DFT results

Formula	Space group	System	Functional	Result	measured
BaAu4Bi4	I4/m	-	DFT-PBEsol	bulk elastic modulus 49 GPa	-
Mg2GeSiN4	I-4	-	DFT (r2SCAN)	crystal density 3.836 g/cm³; average nearest-neighbor distance ⟨dNN⟩ 1.850 Å; unit-cell parameter a 4.633 Å; c-axis length 8.285 Å; average distance from the Mg site to its 4 nearest neighbors 2.085 Å	-
Zr2SnSSe5	Cm	-	r²SCANh	calculated minimum direct energy gap 1.088 eV	-
Rb4ZnCdGeSn	Cm	Cm order with 50% unlike pairs	DFT-PBEsol	E_f -0.13 eV atom⁻¹	-
high-pressure clinoenstatite (MgSiO3)	C2/c	-	hybrid DFT (HSE06)	calculated Eg 6.64 eV	MgSiO3 (enstatite, Pbca): band gap = 8.8 eV (300 K, normal-incidence specular reflectance)
Rb2LiSbF6	Fm-3m	-	DFT-PBEsol	E_f -2.63 eV atom⁻¹	-
ordered Sn0.2Ge0.8Se	Immm	-	SevenNet-l3i5 (machine-learned potential)	E_f -0.25 eV atom⁻¹	-
Sn7S2Se2Te3	R-3m	+2.4% biaxial strain in the (0001) plane, other dimensions held	DFT-PBEsol	strain energy 11.21 meV atom⁻¹; mean in-plane normal stress in the tension-positive convention 2.635 GPa	-